DFT results

When Nb2C (01−12) with an AgMg (110) overlayer is calculated with r2SCAN+rVV10, the separation work is 2.59 J/m^2, the effective work of adhesion min(W_sep, 2γ_metal) is 2.18 J/m^2, the Young–Dupré contact angle is 0 degrees and the interfacial distance is 2.05 angstrom.

When a NiMnSb (100) (F-43m)/BaTiO3 (100) (Amm2) stack is calculated with r2SCAN+rVV10 (remark: this method failed a lab check: work of separation), the ideal work of separation (W_sep) is 2.28 J/m^2.